GaAsSSe3 in P1 | r2SCAN0 | calculated smallest direct gap 3.394 eV
TiHf2SiC4 in P3m1 | PBEsol | calculated smallest direct gap 0.968 eV
Al5AsSb4 in R3m, at 3 GPa | HSEsol | calculated smallest direct gap 1.256 eV
SrSb2SnO6 in R3, +3% uniaxial strain along [0001] | HSE06 | calculated smallest direct gap 4.348 eV